Computed values

ordered Cd0.5Zn0.5O in #160, N incorporated on the O sublattice (next to 3 Cd and 1 Zn), 1-in-16 replacement by PBEsol => cell spin magnetic moment 1.031 Bohr magnetons, largest local spin magnetic moment μ_spin 0.489 Bohr magnetons
Ru6CoAg in #123, Ni incorporated on the Co sublattice, 1-in-4 replacement by r²SCAN => electronic density of states near the Fermi level (within about 0.4 eV) 1.292 states/eV per atom
ordered Sr0.75Ca0.25HfO3 in #6 by HSE06 => length of lattice vector a 5.715 Å, cell parameter along the b axis 8.123 Å, c-axis length 5.786 Å
alpha-ThSi2-type lanthanum digermanide, Al incorporated on the Ge sublattice, 1-in-20 replacement by PET-OMat-S (machine-learned potential) => energy of substitution 0.03 eV
Fe3Co2 (001) surface in #139, 14.1-Å-thick slab by PBEsol => net magnetization 2.34 Bohr magnetons per atom
zircon gadolinium vanadate, Zr incorporated on the Gd sublattice, 1-in-6 replacement by vdW-DF2 (remark: doubtful: it includes the strain energy of another functional's geometry) => energy of substitution 1.60 eV
K2PbHfSe4 in #10, neutral antisite K on the Pb sublattice, 32-atom host supercell by LDA (remark: doubtful) => cell spin magnetic moment 0.000 Bohr magnetons, largest local spin magnetic moment μ_spin 0.000 Bohr magnetons
IrRh4In5 (101) surface in #123, 12.2-Å-thick slab by r²SCAN => E_vac − EF 3.90 eV